Relaxed structures from a DFT study of the ligand transfer F* + NbCl5 → Cl* + NbFCl4, which hands Cl to a top Al atom (originally bonded to 3 O and 3 F) on fluorinated α-Al2O3(0001), with 15.3 F per nm²

They can include metastable forms and reference structures, such as a clean host or a free molecule. Learned potentials proposed many of the starting structures, and made any amorphous part.

A slab (Al42Cl5F42NbO42), relaxed in r2SCAN+rVV10 with the first 28 atoms held:
132
Lattice="12.5758 0 0 -6.2879 10.891 0 0 0 25" pbc="T T F"
F 10.91 0.639 6
F 1.387 1.123 6.001
F 3.873 1.349 6.001
F 6.419 2.195 6.001
F 9.472 2.679 6
F -0.618 2.905 6
F 1.928 3.751 6
F 4.981 4.235 6
F 7.466 4.461 6
F -2.563 5.307 6
F 0.489 5.791 6
F 2.975 6.017 6
F 5.521 6.863 6
F -4.002 7.347 6
F -1.516 7.573 6
F 1.03 8.419 6.001
F 4.082 8.903 6
F 6.568 9.129 6
F -3.462 9.975 6
F -0.409 10.459 6
F 2.077 10.684 6
Al 5.391 1.038 6.824
Al 0.899 2.593 6.824
Al 8.984 4.149 6.824
Al 4.492 5.705 6.824
Al 0.001 7.261 6.824
Al -4.491 8.817 6.824
Al 3.594 10.373 6.824
Al 2.696 0.519 7.153
Al 10.78 2.075 7.152
Al 6.289 3.63 7.153
Al 1.798 5.186 7.153
Al -2.694 6.742 7.153
Al 5.39 8.298 7.153
Al 0.899 9.854 7.153
O 4.28 0.076 8.066
O 6.778 0.556 8.066
O 9.605 0.924 8.066
O -0.211 1.632 8.065
O 2.287 2.112 8.066
O 5.113 2.48 8.066
O 7.873 3.188 8.066
O 10.371 3.668 8.066
O 0.622 4.036 8.066
O 3.382 4.744 8.066
O 5.88 5.224 8.066
O 8.706 5.591 8.066
O -1.11 6.3 8.066
O 1.388 6.78 8.066
O 4.215 7.147 8.066
O 6.975 7.855 8.066
O -3.103 8.335 8.066
O -0.277 8.703 8.066
O 2.483 9.411 8.066
O 4.982 9.891 8.066
O -4.768 10.259 8.066
Al 0.001 0 8.881
Al 8.085 1.556 8.881
Al 3.595 3.112 8.882
Al -0.897 4.669 8.881
Al 7.187 6.224 8.882
Al 2.696 7.779 8.881
Al -1.796 9.335 8.882
Al 5.39 1.037 9.426
Al 0.901 2.593 9.425
Al 8.982 4.15 9.425
Al 4.492 5.705 9.426
Al 0 7.261 9.426
Al -4.49 8.816 9.426
Al 3.593 10.371 9.425
O 8.362 0.113 10.242
O 11.19 0.482 10.24
O 1.111 0.962 10.244
O 3.87 1.669 10.242
O 6.697 2.038 10.242
O 9.196 2.517 10.239
O -0.62 3.223 10.24
O 2.207 3.594 10.241
O 4.705 4.073 10.242
O 7.463 4.781 10.242
O -2.285 5.149 10.242
O 0.214 5.628 10.241
O 2.972 6.336 10.241
O 5.799 6.706 10.242
O 8.299 7.185 10.243
O -1.519 7.891 10.242
O 1.307 8.261 10.241
O 3.807 8.74 10.241
O 6.565 9.447 10.241
O -3.183 9.818 10.241
O -0.683 10.296 10.242
Al 10.779 2.075 11.149
Al 2.697 0.519 11.163
Al 6.288 3.631 11.163
Al 1.798 5.186 11.162
Al -2.694 6.742 11.165
Al 5.39 8.297 11.163
Al 0.899 9.854 11.164
Al 8.083 1.557 11.477
Al 3.593 3.111 11.478
Al -0.897 4.667 11.477
Al 7.187 6.224 11.478
Al 2.695 7.778 11.477
Al -1.796 9.335 11.477
Al -6.285 10.887 11.477
F 7.059 0.401 12.313
F 9.604 1.242 12.302
F -0.495 1.462 12.318
F 2.563 1.956 12.311
F 5.109 2.798 12.311
F 7.6 3.027 12.309
F -1.928 3.508 12.304
F 0.619 4.352 12.305
F 3.108 4.58 12.311
F 6.156 5.07 12.31
F 8.702 5.909 12.311
F -1.383 6.134 12.312
F 1.666 6.623 12.311
F 4.21 7.466 12.311
F 6.701 7.693 12.311
F -2.824 8.18 12.311
F -0.281 9.022 12.312
F 2.209 9.247 12.309
F 5.257 9.736 12.308
F -4.768 10.571 12.304
F -2.28 10.804 12.31
Cl 3.458 10.492 15.087
Cl -0.193 3.142 15.2
Cl 0.3 0.012 15.333
Cl 9.241 2.724 15.322
Nb 11.049 1.36 15.799
Cl 11.011 1.316 18.035
